Calculated properties

At the HSE06 hybrid DFT level, MgZn2S3 (P63mc) (on the lattice of CdZn2S3) shows a calculated energy gap of 3.34 eV. According to DFT-LDA, BaSI (Immm) has an average electron effective mass of 0.79 mₑ. According to GFN1-xTB (tight binding), Ga₅PAs₄ (I4̄m2) (+0.8% biaxial strain in the (001) plane) (remark: without LO-TO splitting) has a highest optical phonon frequency at Γ of 309 cm⁻¹. According to revTPSS, AlMn₃Cr₂ (P4/mmm) has a formation energy of -0.13 eV/atom. According to r2SCAN+rVV10, BiSn₃SbSe₆ (P312) has a volume of 28.7 A^3/atom. At the DFT (PBEsol) level, Ni₂Mo (P6/mmm) shows a volume of 11.9 A^3/atom. According to BEEF-vdW, AlCu (Pm3̄m) (+1.6% biaxial strain in the (001) plane) has a lowest Γ-point phonon frequency excluding acoustic modes (imaginary reported as negative) of 242.8 cm⁻¹. At the HSE06 hybrid DFT level, MoV₃ (P4/mmm) shows an elastic stiffness constant C44 of -93.22 GPa. According to DFT (PBEsol), BaAu2SiTe3Se (Cm) has an average electron effective mass of 0.08 mₑ. At the evGW@r2SCAN level, AgNaF₆ (R3̄) (+2% uniaxial strain along [1-100], other dimensions held) shows a calculated energy gap of 6.84 eV. According to HSE06 hybrid DFT, In₂ZnNb (P4/mmm) has an elastic stiffness constant C13 of 85.62 GPa, an elastic stiffness constant C33 of 160.0 GPa, an elastic stiffness constant C44 of 60.96 GPa, a ν (Hill average) of 0.298, a longitudinal sound speed in the polycrystalline material of 4.520 km s⁻¹ and an isotropic aggregate VS of 2.422 km s⁻¹. At the MS2 level, SnPt₆Mg (P4/mmm) shows a volume of 15.3 A^3/atom. At the HSE06 hybrid DFT level, GaPdZr₂ (P4/mmm) shows a calculated energy gap of 0.00 eV. At the HSE06 hybrid DFT level, IrAuS₂ (R3̄m) (+1% uniaxial strain along [0001]) shows a volume of 19.3 A^3/atom. According to rVV10, Ta₂HfS₅Se (P3m1) has a formation energy of -1.23 eV/atom. According to GW (G0W0@r2SCAN), SbNTe (P21/c) (+3% biaxial strain in the (001) plane, other dimensions held) has a calculated energy gap of 1.72 eV.